Relaxed structures from a DFT study of a free-standing (110) film of 6 cation layers cut from rutile (P42/mnm) TiO2; 2×1 cell, bare, doped with 2 Nd for Ti and 1 O vacancy per 38 Å² cell

They can include metastable forms, forms that only their symmetry keeps from distorting, and reference structures, such as a clean host or a free molecule. Many lattices were held, and may come from another functional. Learned potentials proposed many of the starting structures, and made any amorphous part.

A film (2 Nd, 47 O and 22 Ti atoms), relaxed in r2SCAN+rVV10:
71
Lattice="5.9013 0 0 0 6.4826 0 0 0 34" pbc="T T F"
O 0.004 3.686 7.019
O 2.954 3.686 7.018
Ti 1.48 3.688 8.078
Ti 4.429 3.688 8.078
O 1.479 1.667 8.192
O 4.43 1.667 8.191
O 1.479 5.709 8.185
O 4.43 5.709 8.186
Ti 0.004 0.446 8.527
Ti 2.955 0.446 8.531
O 0.004 3.69 9.565
O 2.955 3.69 9.566
O 0.004 0.441 10.32
O 2.955 0.44 10.32
Ti 0.004 3.681 11.384
Ti 2.955 3.682 11.389
O 1.48 2.398 11.557
O 4.431 2.398 11.557
O 1.479 4.97 11.567
O 4.43 4.97 11.566
Ti 1.475 0.439 11.721
Ti 4.436 0.439 11.72
O 0.004 0.447 12.871
O 2.955 0.449 12.876
O 0.004 3.672 13.553
O 2.957 3.674 13.557
Ti 1.478 3.677 14.74
Ti 4.44 3.677 14.742
O 1.484 5.661 14.84
O 4.426 5.661 14.842
O 1.48 1.697 14.866
O 4.429 1.697 14.868
Ti 0.006 0.432 15.022
Ti 2.957 0.435 14.955
O 0.007 3.7 16.098
O 2.953 3.684 16.099
O 0.006 0.401 16.87
O 2.954 0.405 16.864
O 4.443 2.382 18.042
Ti 2.963 3.658 17.968
Ti 5.899 3.66 18.007
O 1.471 2.386 18.064
O 1.494 4.934 18.143
O 4.418 4.938 18.121
Ti 1.517 0.423 18.198
Ti 4.387 0.425 18.208
O 0.005 0.434 19.442
O 2.95 0.486 19.401
O 2.995 3.506 20.034
O 5.879 3.606 20.022
Ti 1.463 3.595 21.081
Ti 5.865 0.169 21.339
O 4.371 5.59 21.34
O 1.51 5.592 21.375
Ti 4.314 3.596 21.466
O 4.494 1.625 21.61
O 1.374 1.653 21.668
Ti 2.966 0.431 21.801
O 2.894 3.715 22.524
O 0.075 3.719 22.557
O 2.963 0.145 23.51
O 5.9 0.173 23.468
Ti 0.279 2.031 23.523
Nd 1.473 4.86 24.25
O 4.605 2.463 24.435
O 1.431 2.469 24.694
Nd 4.337 0.315 25.534
O 3.098 4.824 25.847
Ti 4.436 3.546 25.942
O 5.715 4.904 25.87
O 4.344 2.126 26.982

A film (2 Nd, 47 O and 22 Ti atoms), relaxed in r2SCAN+rVV10:
71
Lattice="5.9013 0 0 0 6.4826 0 0 0 32.7" pbc="T T F"
O 2.942 3.289 6.989
O 5.893 3.289 6.99
Ti 1.466 3.288 8.048
Ti 4.416 3.288 8.048
O 1.468 1.268 8.153
O 4.418 1.268 8.152
O 1.468 5.309 8.156
O 4.418 5.309 8.155
Ti 2.943 0.047 8.492
Ti 5.894 0.047 8.493
O 2.943 3.289 9.538
O 5.894 3.289 9.536
O 2.944 0.053 10.283
O 5.894 0.053 10.283
Ti 2.943 3.296 11.359
Ti 5.894 3.296 11.355
O 1.468 2.009 11.536
O 4.419 2.009 11.536
O 1.467 4.578 11.53
O 4.419 4.578 11.531
Ti 1.471 0.056 11.685
Ti 4.417 0.056 11.686
O 2.943 0.051 12.833
O 5.895 0.05 12.837
O 2.942 3.3 13.537
O 5.895 3.298 13.537
Ti 1.463 3.299 14.718
Ti 4.42 3.298 14.717
O 1.465 1.316 14.813
O 4.421 1.316 14.811
O 1.467 5.276 14.823
O 4.42 5.276 14.82
Ti 5.891 0.059 14.935
Ti 2.94 0.056 14.968
O 2.946 3.283 16.081
O 5.892 3.298 16.095
O 2.944 0.065 16.818
O 5.891 0.07 16.818
Ti 2.938 3.296 17.951
Ti 5.899 3.307 17.989
O 1.456 2.031 18.09
O 4.432 2.034 18.108
O 1.479 4.572 18.058
O 4.407 4.57 18.075
Ti 1.438 0.055 18.165
Ti 4.436 0.056 18.166
O 5.89 6.477 19.349
O 2.941 0.088 19.356
O 2.91 3.315 20.032
O 0.023 3.38 20.118
Ti 4.322 3.252 21.114
Ti 2.879 0.213 21.335
O 4.484 1.341 21.254
O 1.37 1.363 21.338
Ti 1.42 3.349 21.446
O 1.54 5.321 21.391
O 4.324 5.253 21.482
Ti 5.869 0.01 21.587
O 3.01 3.158 22.597
O 0.17 3.517 22.821
O 2.96 0.389 23.22
O 5.762 6.412 23.358
Nd 3.913 4.844 23.946
Ti 3.44 1.446 24.644
Ti 0.71 3.502 24.704
O 5.035 2.241 24.769
O 1.847 4.894 24.823
O 1.841 2.127 25.382
Nd 0.405 0.176 25.516
O 3.904 0.134 25.711
O 5.477 4.501 25.69

A film (2 Nd, 47 O and 22 Ti atoms), relaxed in r2SCAN+rVV10:
71
Lattice="5.9013 0 0 0 6.4826 0 0 0 32.7" pbc="T T F"
O 2.945 3.29 6.992
O 5.896 3.29 6.993
Ti 1.47 3.289 8.051
Ti 4.42 3.289 8.051
O 1.471 1.269 8.157
O 4.421 1.269 8.157
O 1.471 5.31 8.161
O 4.421 5.31 8.161
Ti 2.945 0.048 8.497
Ti 5.896 0.048 8.498
O 2.946 3.29 9.541
O 5.897 3.289 9.54
O 2.946 0.054 10.287
O 5.896 0.054 10.287
Ti 2.946 3.298 11.363
Ti 5.897 3.297 11.359
O 1.471 2.01 11.539
O 4.422 2.01 11.54
O 1.47 4.58 11.532
O 4.422 4.58 11.533
Ti 1.474 0.058 11.689
Ti 4.42 0.058 11.69
O 2.946 0.051 12.837
O 5.897 0.051 12.84
O 2.945 3.302 13.537
O 5.897 3.3 13.536
Ti 1.467 3.3 14.717
Ti 4.425 3.301 14.719
O 1.467 1.318 14.813
O 4.423 1.318 14.811
O 1.469 5.277 14.825
O 4.422 5.278 14.822
Ti 5.895 0.061 14.935
Ti 2.945 0.057 14.968
O 2.947 3.284 16.079
O 5.892 3.299 16.094
O 2.944 0.067 16.818
O 5.891 0.072 16.818
Ti 2.939 3.296 17.948
Ti 5.9 3.307 17.989
O 1.455 2.032 18.088
O 4.431 2.036 18.107
O 1.479 4.574 18.055
O 4.406 4.572 18.072
Ti 1.437 0.055 18.164
Ti 4.435 0.055 18.166
O 5.89 6.477 19.348
O 2.94 0.089 19.355
O 2.907 3.318 20.029
O 0.021 3.383 20.114
Ti 4.32 3.255 21.11
Ti 2.876 0.216 21.333
O 4.482 1.344 21.252
O 1.367 1.366 21.335
Ti 1.417 3.352 21.443
O 1.537 5.324 21.391
O 4.322 5.256 21.48
Ti 5.866 0.013 21.586
O 3.006 3.161 22.593
O 0.164 3.518 22.816
O 2.958 0.393 23.217
O 5.758 6.416 23.356
Nd 3.909 4.847 23.942
Ti 3.437 1.448 24.642
Ti 0.706 3.504 24.698
O 5.032 2.242 24.771
O 1.842 4.897 24.816
O 1.837 2.129 25.377
Nd 0.401 0.178 25.513
O 3.899 0.134 25.708
O 5.472 4.504 25.685

A film (2 Nd, 47 O and 22 Ti atoms), relaxed in r2SCAN+rVV10:
71
Lattice="5.9013 0 0 0 6.4826 0 0 0 33.2" pbc="T T F"
O 2.89 3.286 6.983
O 5.84 3.286 6.983
Ti 1.415 3.284 8.041
Ti 4.366 3.284 8.041
O 1.413 1.265 8.157
O 4.364 1.265 8.157
O 1.414 5.305 8.16
O 4.364 5.305 8.159
Ti 2.889 0.044 8.501
Ti 5.839 0.044 8.501
O 2.89 3.287 9.531
O 5.84 3.287 9.532
O 2.89 0.049 10.29
O 5.839 0.049 10.29
Ti 2.889 3.298 11.347
Ti 5.84 3.298 11.348
O 1.415 2.007 11.534
O 4.365 2.007 11.535
O 1.414 4.575 11.532
O 4.364 4.575 11.534
Ti 1.414 0.06 11.698
Ti 4.366 0.06 11.7
O 2.889 0.051 12.847
O 5.841 0.051 12.845
O 2.89 3.286 13.528
O 5.844 3.286 13.529
Ti 1.417 3.288 14.7
Ti 4.366 3.288 14.698
O 1.417 1.309 14.838
O 4.365 1.309 14.831
O 1.418 5.264 14.829
O 4.366 5.264 14.822
Ti 2.892 0.045 14.979
Ti 5.841 0.045 14.993
O 2.898 3.29 16.074
O 5.841 3.29 16.073
O 2.903 0.031 16.845
O 5.833 0.032 16.843
Ti 2.898 3.277 17.935
Ti 5.848 3.277 17.928
O 1.419 2.009 18.057
O 4.375 2.01 18.083
O 1.42 4.545 18.083
O 4.373 4.544 18.106
Ti 1.426 0.038 18.204
Ti 4.356 0.037 18.23
O 5.856 0.042 19.399
O 2.875 0.051 19.396
O 2.885 3.243 20.04
O 5.896 3.243 20.055
Ti 1.495 3.327 21.173
O 4.349 1.267 21.336
Ti 4.465 3.171 21.269
O 1.453 5.228 21.398
O 4.33 5.207 21.366
Ti 5.821 6.419 21.513
O 1.424 1.318 21.591
Ti 2.928 6.479 21.656
O 2.93 3.24 22.619
O 5.719 3.276 22.663
O 5.712 0.023 23.29
O 2.967 0.031 23.507
Nd 1.194 1.775 24.015
Ti 3.981 3.584 24.204
O 4.558 2.04 24.714
Ti 4.465 0.133 25.005
O 2.369 3.573 25.136
O 5.055 4.752 25.177
O 0.233 0.569 25.858
Nd 1.316 5.201 26.217
O 3.147 6.479 26.215

A film (2 Nd, 47 O and 22 Ti atoms), relaxed in r2SCAN+rVV10:
71
Lattice="5.9013 0 0 0 6.4826 0 0 0 33.1" pbc="T T F"
O 2.86 3.133 6.977
O 5.811 3.133 6.977
Ti 1.385 3.13 8.037
Ti 4.336 3.13 8.037
O 1.386 1.109 8.122
O 4.335 1.109 8.122
O 1.386 5.153 8.13
O 4.335 5.153 8.13
Ti 2.86 6.373 8.456
Ti 5.811 6.373 8.462
O 2.86 3.131 9.525
O 5.811 3.131 9.524
O 2.859 6.384 10.252
O 5.81 6.384 10.252
Ti 2.859 3.149 11.353
Ti 5.809 3.149 11.354
O 1.383 1.854 11.517
O 4.335 1.854 11.516
O 1.383 4.43 11.506
O 4.334 4.43 11.505
Ti 1.392 6.394 11.645
Ti 4.325 6.394 11.644
O 2.859 6.38 12.8
O 5.809 6.381 12.803
O 2.859 3.15 13.514
O 5.809 3.151 13.516
Ti 1.388 3.148 14.722
Ti 4.333 3.148 14.719
O 1.379 1.163 14.777
O 4.336 1.163 14.779
O 1.378 5.133 14.789
O 4.337 5.133 14.79
Ti 5.806 6.391 14.833
Ti 2.855 6.389 14.93
O 2.856 3.148 16.062
O 5.808 3.142 16.074
O 2.851 6.401 16.781
O 5.807 6.406 16.771
Ti 2.848 3.165 18.003
Ti 5.803 3.161 17.995
O 1.374 4.435 18.037
O 4.333 4.436 18.029
O 1.382 1.88 18.061
O 4.327 1.879 18.052
Ti 1.318 6.404 18.08
Ti 4.381 6.405 18.068
O 2.854 6.382 19.31
O 5.799 6.391 19.296
O 2.867 3.202 19.998
O 5.795 3.173 20.051
Ti 2.844 6.407 21.121
Ti 4.235 3.177 21.226
O 4.296 1.183 21.335
O 1.395 1.183 21.355
Ti 1.246 3.185 21.412
O 1.39 5.166 21.383
O 4.277 5.164 21.433
Ti 5.798 6.447 21.595
O 2.849 3.082 22.522
O 5.826 3.203 22.679
O 5.808 6.481 23.364
O 3.168 1.134 24.244
O 2.362 4.865 24.178
Ti 2.754 2.985 24.458
Nd 5.892 4.66 24.829
Nd 5.461 1.324 25.222
Ti 2.729 6.205 25.31
O 1.272 2.833 25.465
O 4.209 3.226 25.469
O 4.32 6.006 26.108
O 1.14 6.31 26.123

A film (2 Nd, 47 O and 22 Ti atoms), relaxed in r2SCAN+rVV10:
71
Lattice="5.9013 0 0 0 6.4826 0 0 0 34" pbc="T T F"
O 2.709 3.1 7.023
O 5.66 3.1 7.027
Ti 1.236 3.107 8.085
Ti 4.181 3.107 8.084
O 1.234 1.084 8.196
O 4.185 1.084 8.195
O 1.234 5.127 8.179
O 4.185 5.127 8.177
Ti 2.71 6.345 8.526
Ti 5.66 6.345 8.523
O 2.711 3.107 9.578
O 5.66 3.108 9.567
O 2.712 6.328 10.317
O 5.658 6.328 10.315
Ti 2.714 3.082 11.413
Ti 5.661 3.084 11.38
O 1.232 1.803 11.553
O 4.189 1.804 11.557
O 1.232 4.377 11.573
O 4.189 4.376 11.578
Ti 1.234 6.321 11.707
Ti 4.188 6.321 11.718
O 2.707 6.339 12.865
O 5.664 6.337 12.869
O 2.706 3.068 13.566
O 5.673 3.069 13.561
Ti 1.28 3.075 14.681
O 1.238 5.055 14.842
O 4.185 5.057 14.824
O 1.236 1.096 14.878
O 4.187 1.094 14.859
Ti 4.324 3.077 14.851
Ti 2.711 6.314 14.955
Ti 5.649 6.311 14.975
O 2.699 3.093 16.125
O 5.62 3.09 16.152
O 2.732 6.288 16.835
O 5.627 6.273 16.85
Ti 2.703 3.067 17.891
Ti 1.24 6.412 18.031
O 1.235 1.808 18.15
O 4.133 1.79 18.226
O 4.139 4.305 18.206
Ti 5.608 3.048 18.333
O 1.271 4.293 18.34
Ti 4.181 6.287 18.349
O 2.64 6.246 19.345
O 5.728 6.264 19.372
O 5.598 3.124 20.18
Nd 1.225 4.906 20.828
O 2.735 3.083 20.882
Ti 4.318 3.191 21.646
O 4.899 4.999 21.84
O 2.561 6.363 22.012
O 4.964 1.447 22.08
Ti 4.233 6.419 22.796
Nd 1.438 1.601 23.014
O 3.333 3.291 23.44
O 0.394 3.626 23.46
O 5.887 0.146 24.16
O 3.222 0.347 24.389
Ti 3.321 3.416 25.198
Ti 0.322 3.699 25.193
O 1.727 2.217 25.396
O 4.82 2.316 25.638
O 4.665 4.757 25.573
O 1.882 4.716 25.665
Ti 4.874 0.339 25.783
Ti 1.982 0.184 25.933
O 0.394 0.256 26.86
O 3.358 0.309 26.977

A film (2 Nd, 47 O and 22 Ti atoms), relaxed in r2SCAN+rVV10:
71
Lattice="5.9013 0 0 0 6.4826 0 0 0 33.9" pbc="T T F"
O 2.105 3.064 6.98
O 5.056 3.064 6.975
Ti 0.628 3.063 8.037
Ti 3.584 3.063 8.037
O 0.629 1.044 8.142
O 3.58 1.044 8.141
O 0.629 5.086 8.14
O 3.58 5.086 8.139
Ti 2.105 6.305 8.477
Ti 5.055 6.305 8.48
O 2.104 3.069 9.52
O 5.054 3.069 9.53
O 2.106 6.306 10.269
O 5.054 6.307 10.271
Ti 2.104 3.078 11.334
Ti 5.05 3.08 11.365
O 0.632 1.781 11.513
O 3.575 1.783 11.516
O 0.631 4.356 11.522
O 3.575 4.355 11.524
Ti 0.629 6.325 11.664
Ti 3.577 6.325 11.671
O 2.104 6.316 12.823
O 5.056 6.316 12.819
O 2.092 3.047 13.517
O 5.055 3.047 13.52
Ti 0.58 3.053 14.632
O 0.628 1.075 14.818
O 3.58 1.072 14.83
Ti 3.439 3.055 14.81
O 0.628 5.032 14.781
O 3.581 5.036 14.792
Ti 2.105 6.289 14.931
Ti 5.067 6.291 14.909
O 2.144 3.066 16.111
O 5.059 3.071 16.08
O 2.093 6.25 16.805
O 5.094 6.26 16.788
Ti 5.086 3.041 17.847
Ti 3.61 6.385 17.988
O 3.615 1.779 18.113
O 0.618 4.278 18.15
O 0.61 1.764 18.169
Ti 2.087 3.02 18.279
O 3.647 4.267 18.3
Ti 0.651 6.26 18.301
O 2.195 6.237 19.327
O 5.015 6.217 19.299
O 2.065 3.094 20.131
O 5.104 3.057 20.819
Nd 3.589 4.875 20.78
Ti 0.781 3.163 21.59
O 1.357 4.972 21.787
O 1.422 1.418 22.029
O 4.921 6.337 21.962
Ti 0.691 6.391 22.744
Nd 3.795 1.573 22.962
O 5.687 3.263 23.384
O 2.749 3.598 23.406
O 2.344 0.117 24.108
O 5.58 0.321 24.337
Ti 5.676 3.389 25.142
Ti 2.677 3.673 25.139
O 4.084 2.19 25.343
O 1.119 4.729 25.519
O 1.274 2.289 25.583
O 4.237 4.689 25.61
Ti 1.329 0.313 25.73
Ti 4.338 0.157 25.881
O 2.751 0.231 26.807
O 5.714 0.281 26.925

A film (2 Nd, 47 O and 22 Ti atoms), relaxed in r2SCAN+rVV10:
71
Lattice="5.9013 0 0 0 6.4826 0 0 0 33.8" pbc="T T F"
O 2.206 3.419 7.02
O 5.157 3.419 7.021
Ti 0.732 3.422 8.079
Ti 3.681 3.422 8.079
O 0.73 1.399 8.178
O 3.681 1.399 8.177
O 0.73 5.44 8.174
O 3.681 5.44 8.174
Ti 2.206 0.179 8.511
Ti 5.156 0.179 8.51
O 2.205 3.417 9.573
O 5.155 3.417 9.568
O 2.206 0.17 10.301
O 5.155 0.171 10.301
Ti 2.204 3.411 11.401
Ti 5.155 3.41 11.386
O 0.728 2.126 11.563
O 3.681 2.126 11.564
O 0.728 4.694 11.564
O 3.68 4.694 11.566
Ti 0.728 0.168 11.7
Ti 3.682 0.168 11.703
O 2.203 0.165 12.847
O 5.157 0.164 12.849
O 2.203 3.411 13.592
O 5.156 3.408 13.577
O 0.727 1.427 14.831
O 3.682 1.428 14.815
Ti 0.715 3.404 14.77
Ti 3.702 3.405 14.766
O 0.731 5.383 14.848
O 3.679 5.382 14.83
Ti 2.211 0.166 14.943
Ti 5.149 0.167 14.962
O 5.15 3.406 16.149
O 2.198 3.38 16.158
O 2.239 0.178 16.799
O 5.13 0.177 16.814
Ti 0.75 0.048 18.009
Ti 2.214 3.373 17.992
O 3.681 2.146 18.131
Ti 5.121 3.436 18.117
O 0.747 4.66 18.114
O 3.642 4.686 18.16
Ti 3.682 0.172 18.31
O 0.721 2.153 18.256
O 2.144 0.248 19.293
O 5.235 0.176 19.338
O 5.08 3.412 20.105
O 2.238 3.321 20.326
Nd 0.599 1.628 20.736
Ti 3.692 3.273 21.348
O 4.162 1.452 21.619
O 1.819 0.079 21.86
O 4.196 5.036 21.928
Ti 3.492 0.062 22.622
Nd 0.622 4.91 22.818
O 2.491 3.154 23.117
O 5.53 2.833 23.211
O 5.14 6.355 23.982
O 2.461 6.11 24.213
Ti 5.437 2.743 24.946
Ti 2.527 3.043 24.888
O 0.946 4.237 25.159
O 3.866 1.71 25.312
O 1.104 1.744 25.416
O 4.034 4.145 25.357
Ti 4.082 6.106 25.588
Ti 1.201 6.281 25.728
O 5.515 6.197 26.658
O 2.579 6.162 26.78

A film (2 Nd, 47 O and 22 Ti atoms), relaxed in r2SCAN+rVV10:
71
Lattice="5.9013 0 0 0 6.4826 0 0 0 34" pbc="T T F"
O 0.579 2.723 6.976
O 3.535 2.721 6.978
Ti 2.052 2.721 8.034
Ti 5.004 2.721 8.035
O 2.066 0.702 8.134
O 4.995 0.703 8.141
O 2.048 4.741 8.137
O 5.013 4.74 8.142
Ti 3.53 5.947 8.479
Ti 0.576 5.978 8.474
O 0.602 2.689 9.527
O 3.529 2.757 9.536
O 3.524 5.942 10.269
O 0.572 5.999 10.257
Ti 0.572 2.722 11.348
Ti 3.563 2.789 11.355
O 5.054 4.019 11.438
O 4.977 1.427 11.545
O 2.096 1.459 11.545
O 2.035 3.984 11.645
Ti 2.041 6.093 11.595
Ti 4.981 5.975 11.766
O 0.597 5.874 12.802
O 3.461 5.897 12.835
O 0.546 2.61 13.478
O 3.768 3.035 13.489
Nd 1.987 4.306 14.277
Ti 5.082 2.635 14.595
O 4.531 0.94 15.269
O 1.174 6.394 15.4
O 5.798 4.045 15.673
O 2.49 2.504 15.933
Ti 2.678 0.699 16.042
O 3.519 5.288 16.034
Ti 5.328 5.899 16.108
O 5.493 0.2 17.737
O 2.558 0.418 17.865
Nd 2.602 3.719 17.93
O 0.946 2.305 18.905
O 4.202 2.317 18.888
O 0.946 4.911 18.995
O 4.201 4.923 19.066
Ti 1.074 0.412 19.211
Ti 4.056 0.395 19.249
Ti 5.535 3.607 19.38
O 2.555 0.386 20.406
O 5.521 0.432 20.432
O 5.523 3.563 21.234
O 2.564 3.581 21.264
Ti 1.146 3.601 22.391
Ti 3.989 3.602 22.38
O 1.093 1.636 22.502
O 4.036 1.636 22.494
O 1.084 5.555 22.466
O 4.047 5.555 22.46
Ti 2.563 0.356 22.64
Ti 5.515 0.363 22.647
O 2.57 3.609 23.785
O 5.513 3.603 23.782
O 2.565 0.338 24.467
O 5.512 0.346 24.475
Ti 2.565 3.599 25.591
Ti 5.515 3.595 25.553
O 1.095 2.372 25.889
O 4.034 2.372 25.892
O 1.093 4.815 25.905
O 4.035 4.814 25.908
Ti 1.087 0.354 25.966
Ti 4.038 0.354 25.966
O 2.563 0.357 27.023
O 5.514 0.357 27.024

A film (2 Nd, 47 O and 22 Ti atoms), relaxed in r2SCAN+rVV10:
71
Lattice="5.9013 0 0 0 6.4826 0 0 0 34" pbc="T T F"
O 0.553 2.954 6.996
O 3.505 2.953 7.005
O 2.031 0.931 8.142
O 4.975 0.931 8.138
Ti 2.021 2.951 8.057
Ti 4.981 2.951 8.056
O 2.023 4.967 8.159
O 4.984 4.967 8.153
Ti 0.548 6.201 8.484
Ti 3.504 6.186 8.481
O 0.564 2.924 9.553
O 3.508 2.956 9.561
O 0.532 6.223 10.269
O 3.508 6.194 10.263
Ti 0.559 2.962 11.382
Ti 3.525 2.996 11.37
O 5.001 4.236 11.491
O 2.055 1.679 11.567
O 4.964 1.662 11.615
O 2.027 4.219 11.61
Ti 2.017 6.294 11.61
Ti 4.965 6.198 11.758
O 0.576 6.08 12.83
O 3.443 6.113 12.799
O 0.586 2.945 13.505
O 3.63 3.213 13.612
Nd 2.005 4.683 14.461
Ti 5.094 3.026 14.568
O 1.147 0.388 15.394
O 3.644 6.148 15.439
O 5.673 4.487 15.623
O 4.714 1.83 15.985
Ti 5.367 6.405 16.009
Ti 2.632 1.175 16.248
O 2.117 2.901 16.34
O 2.533 0.236 17.816
O 5.524 6.425 17.802
Nd 5.604 3.351 17.892
O 3.965 2.029 18.921
O 3.92 4.64 18.901
O 1.201 2.035 19.049
O 1.286 4.652 18.975
Ti 4.036 0.061 19.235
Ti 1.145 0.074 19.251
Ti 2.607 3.299 19.303
O 2.598 0.072 20.442
O 5.516 0.088 20.39
O 2.61 3.337 21.172
O 5.54 3.347 21.225
Ti 1.073 3.329 22.327
Ti 4.122 3.33 22.349
O 1.121 1.376 22.443
O 4.066 1.376 22.457
O 1.12 5.295 22.456
O 4.068 5.295 22.469
Ti 2.593 0.089 22.638
Ti 5.543 0.092 22.622
O 2.591 3.336 23.739
O 5.554 3.332 23.744
O 5.547 0.106 24.445
O 2.591 0.104 24.458
Ti 2.595 3.347 25.512
Ti 5.547 3.346 25.546
Ti 1.119 0.107 25.946
Ti 4.069 0.107 25.946
O 1.116 2.125 25.867
O 4.075 2.125 25.863
O 1.115 4.568 25.859
O 4.075 4.569 25.854
O 2.595 0.103 27.004
O 5.544 0.103 27.003

A film (2 Nd, 47 O and 22 Ti atoms), relaxed in r2SCAN+rVV10:
71
Lattice="5.9013 0 0 0 6.4826 0 0 0 33.8" pbc="T T F"
O 0.232 2.86 7.008
O 3.175 2.863 7.003
Ti 1.703 2.864 8.065
Ti 4.649 2.864 8.063
O 1.7 0.844 8.179
O 4.655 0.843 8.167
O 1.705 4.882 8.174
O 4.649 4.883 8.163
Ti 0.226 6.1 8.508
Ti 3.175 6.107 8.51
O 3.2 2.849 9.558
O 0.219 2.878 9.558
O 0.216 6.095 10.295
O 3.178 6.107 10.299
Ti 0.259 2.892 11.376
Ti 3.159 2.873 11.389
O 1.724 4.154 11.464
O 1.689 1.552 11.552
O 4.674 1.591 11.583
Ti 4.643 6.231 11.628
O 4.646 4.119 11.682
Ti 1.687 6.1 11.797
O 0.172 5.993 12.85
O 3.199 6.032 12.869
O 3.069 2.863 13.483
O 0.447 3.024 13.485
Nd 4.667 4.39 14.241
Ti 1.738 2.814 14.694
O 1.182 1.022 15.284
O 4.48 6.463 15.366
O 2.437 4.632 15.493
Ti 2.694 0.061 15.817
O 3.393 2.048 16.037
O 0.05 3.165 16.142
Ti 5.251 1.478 16.398
O 2.835 6.338 17.649
O 5.846 0.152 17.651
Nd 2.853 3.663 17.726
O 4.56 2.089 18.378
O 1.353 2.113 18.69
O 1.19 4.714 18.942
O 4.505 4.698 18.936
Ti 1.365 0.208 19.019
Ti 4.392 0.088 19.058
Ti 5.866 3.354 19.115
O 2.893 0.248 20.199
O 5.809 0.269 20.254
O 5.815 3.249 20.972
O 2.883 3.313 21.019
Ti 1.451 3.367 22.13
Ti 4.3 3.367 22.147
O 1.391 5.307 22.192
O 4.358 5.307 22.204
O 1.401 1.392 22.305
O 4.346 1.391 22.32
Ti 2.876 0.125 22.408
Ti 5.826 0.125 22.433
O 2.868 3.381 23.539
O 5.83 3.378 23.534
O 2.872 0.052 24.237
O 5.828 0.058 24.254
Ti 2.874 3.331 25.344
Ti 5.826 3.33 25.307
O 1.405 2.1 25.628
O 4.345 2.1 25.624
Ti 1.401 0.081 25.738
Ti 4.351 0.082 25.737
O 1.403 4.541 25.688
O 4.346 4.542 25.683
O 2.877 0.097 26.796
O 5.826 0.097 26.797
